Task: estimate the r2SCAN+rVV10 result for ErAgTe₂ (P4̄2₁m, #113).
Answer: nearest neighbours (Ag–Te) 2.87 Å and nearest neighbours (Er–Te) 3.00 Å

Q: What does HSE06 + spin-orbit coupling give for CB electrons in SrTa₂V₂O₁₁ (Cm, #8)?
A: The Seebeck coefficient at 300 K (doping 1e+18 per cm³) is -511 μV/K, the Seebeck coefficient at 300 K (doping 1e+19 per cm³) is -315 μV/K, the Seebeck coefficient at 300 K (doping 1e+20 per cm³) is -140 μV/K and the Seebeck coefficient at 300 K (doping 1e+21 per cm³) is -50 μV/K.